DFT results

beta-gallium oxide (C2/m), carbon in an interstitial position (C_i), μ_tot(q = -1) = 1 μB, μ_tot(q = -2) = 0 μB; HISS (remark: this method missed its lab check); ε(-1/-2) − Ev: 4.41 eV; Ec − ε(-1/-2): 0.98 eV
amorphous SiO2 with 1.4 free OH per nm², etch step (*O)SiF3 + HF(g) → *OH + SiF4(g) (HF breaking the last Si-O back bond; once the site has reacted with 2 HF), at the Si that starts bonded to F at 1.56, F at 1.57, F at 1.58 and O at 1.59 Å, whose 1.59 Å bond breaks, 1.45 nm² cell; transition-state theory on rev-vdW-DF2//r²SCAN+rVV10 (remark: r2SCAN+rVV10 missed its lab check on barriers; one patch of a glass that a learned potential made; one site of one small amorphous model; the surface is metastable, as it has a lower form); base-10 logarithm of the reaction rate in s⁻¹ per unoccupied site, starting from the gaseous reactant at 1 Torr and 25 °C: -7.1; base-10 logarithm of the reaction rate in s⁻¹ per unoccupied site, starting from the gaseous reactant at 1 Torr and 250 °C: -3.0; base-10 logarithm of the reaction rate in s⁻¹ per unoccupied site, starting from the gaseous reactant at 1 Torr and 600 °C: -0.8; decadic logarithm of the barrier-crossing rate constant in s⁻¹ from the adsorbed state at 25 °C: -3.1; decadic logarithm of the barrier-crossing rate constant in s⁻¹ from the adsorbed state at 250 °C: 3.9; decadic logarithm of the barrier-crossing rate constant in s⁻¹ from the adsorbed state at 600 °C: 7.6